DFT results

r2SCAN+rVV10 predicts that non-crystalline ZrTiGaAlOx (Zr:Ti:Ga:Al = 48:21:16:15) (remark: a learned potential made the glass) has a Cahill-Watson-Pohl minimum thermal conductivity at T = 300 K of 1.2 W/m·K, a Cahill–Pohl κ_min(T → ∞) of 1.4 W/m·K, a longitudinal sound velocity of 6.17 km/s and a transverse sound velocity of 3.32 km/s.
r2SCAN with HSE06's shift predicts that non-crystalline Sb–Te (28 at.% Sb and 72 at.% Te) (remark: a learned potential made the glass; this method failed a lab check: Tauc gap, between like materials) has a calculated E_Tauc of 0.582 eV.
DFT-r2SCAN gives Cl_i in non-crystalline InGaZnO (atomic ratio In:Ga:Zn:O = 14.3:14.3:14.3:57.1) (mean over sites, Fermi level at the valence band's top, against Cl2 molecules) (remark: the same calculation in HSE06 failed its lab check; a learned potential made the glass) a ΔHf of the defect, charge state +1 of 0.36 eV, a ΔHf of the defect, charge state 0 of 1.23 eV and a ΔHf of the defect, charge state -1 of 1.62 eV.
DFT-r2SCAN gives a-Mo–Ge (79 at.% Mo and 21 at.% Ge) (remark: a learned potential made the glass; some cells are partly ordered; this method failed its lab check) a thermal conductivity at 100 K of 2.27 W/m·K, a thermal conductivity at 150 K of 3.24 W/m·K, a thermal conductivity at 200 K of 4.15 W/m·K, a thermal conductivity at 250 K of 5.04 W/m·K, a thermal conductivity at 400 K of 7.72 W/m·K and a thermal conductivity at 500 K of 9.53 W/m·K.
r2SCAN+rVV10 gives amorphous Sb29Ge23S24Se24 (remark: a learned potential made the glass; its conductivities tend to be high) a Cahill-Watson-Pohl minimum thermal conductivity at T = 300 K of 0.32 W/m·K, a Cahill–Pohl κ_min(T → ∞) of 0.32 W/m·K, a longitudinal sound velocity of 2.58 km/s and a transverse sound velocity of 1.40 km/s.
r2SCAN+rVV10 gives amorphous Ti53Ga30Si17 oxide (remark: a learned potential made the glass; this method failed its lab check; its conductivities tend to be low) a harmonic (Allen-Feldman) thermal conductivity at 600 K of 1.12 W/m·K.
DFT-r2SCAN predicts that non-crystalline Al-Ca-O-N (cation ratio Al:Ca = 57:43, N/(N+O) = 0.13) (remark: a learned potential made the glass) has a zero-frequency dielectric constant of 10.673.
DFT-r2SCAN gives a-Ni–Ta–P (54 at.% Ni, 40 at.% Ta and 6 at.% P) (remark: a learned potential made the glass; some cells are partly ordered; not converged) a 300 K thermopower of 0.5 uV/K.